DFT results

PBEsol0 gives RbKTlFeO4 [I-4] (remark: not the ground state) a magnetic moment of 0.62 μB per atom.

r²SCAN+rVV10 gives the (110) surface of Hf2FeCu [Fm-3m] (4.5 Å film) a magnetic moment of 0.06 μB per atom.

r²SCAN+rVV10 predicts that the (100) facet of Fe2Pt2PdNi2 [C2/m, monoclinic] (8.1-Å-thick slab) has a magnetic moment of 1.31 μB per atom.

r²SCAN gives Fe2Ge [I4/mmm] a magnetic moment of 1.76 μB per atom.

r²SCAN predicts that Y4Co3NiSn2 [Cm, monoclinic] has a magnetic moment of 0.32 μB per atom.

HSE predicts that Mg4CuO5 [I4/mmm, tetragonal] has a magnetic moment of 0.10 μB per atom.

GGA-PBEsol gives the (010) facet of Zr2VN3 [Immm, orthorhombic] (6.7-Å-thick slab) a magnetic moment of 0.04 μB per atom.

HSE predicts that the (010) facet of NbMoAl6 [C2/m, monoclinic] (5.8-Å-thick slab) has a magnetic moment of 0.02 μB per atom.

N12 gives Mn2IrRh2PtAl2 [P-4m2, tetragonal] a magnetic moment of 1.11 μB per atom.

HSEsol predicts that MnZnF4 [P2_1/c, monoclinic] (remark: not the ground state) has a magnetic moment of 0.83 μB per atom.

HSE gives the (110) facet of CoPt2Ni [Pmm2, orthorhombic] (8.6-Å-thick slab) (remark: doubtful: the cells may be in different spin or electronic states, so their differences needn't come from the stated change) a magnetic moment of 1.03 μB per atom.

r²SCAN predicts that MoCo8 [I4/mmm, tetragonal] has a magnetic moment of 1.47 μB per atom.